Computed values

According to r2SCAN's bands and phonons, by Fröhlich's formula, bromellite (beryllium oxide) has a larger of the electron and hole Fröhlich coupling constants, using r2SCAN phonons of 3.1.